[DFT-r2SCAN] Ca2Pd2Ag (Immm, #71): bulk resistivity at room temperature = 7 uOhm cm
[DFT-PBEsol] ZrCuIn2 (P4/mmm, #123), fixed ZrAgIn2 cell: lowest optical-branch frequency at the BZ center (negative for an imaginary mode) = 53.25 cm-1
[DFT-r2SCAN] Cd3SeTe2 (P-4m2, #115) (remark: without LO-TO splitting): highest optical phonon frequency at Γ = 178 cm-1
[DFT-r2SCAN] Y2PdAg (P4/mmm, #123), (110) biaxial strain, ε = -2%: strain energy E_s = 6.803 meV/atom, mean in-plane stress (negative in compression) = -2.556 GPa
[DFT-PBEsol] CaSnO3 (R-3), -1% biaxial strain in the (0001) plane: static relative permittivity = 11; vs measured: unstrained CaSnO3 (Pnma): static permittivity = 14 (ceramic)
[DFT-HSE06] Ba2CuO4 (I4/mmm, #139), fixed Ba2AgO4 cell: calculated band gap = 0.0 eV
[SevenNet-0+D3(BJ) (machine-learned potential)] BaCu2O2 (I41/amd, #141), applied [001]–[100] shear of +2.25%: strain energy E_s = 0.509 meV/atom, τ = 0.444 GPa
[MACE-MPA-0 (machine-learned potential)] Pd3Pt5B4 (Cm, #8) (remark: doubtful: it relaxed to a cell whose proportions differ from the given one's by over 8%): compression modulus = 209 GPa